Calculated properties

DFT-r2SCAN predicts that LaCuAs2 (C2/m) has a formation energy of -1.00 eV per atom. PBEsol predicts that Si: the Si(001) surface with 2 F added, structure b76416 has an E − E$_{start}$ of -0.39 eV. DFT-r2SCAN predicts that the (10-11) surface of Pt3Te2 (R32) has a vacuum work function of 4.54 eV. DFT-PBEsol gives a layer of Cd$_4$S$_3$Te on −1.5%-strained Ga$_3$InAs$_3$Sb, starting with the cation plane a strain magnitude in the barrier of 3.34 %.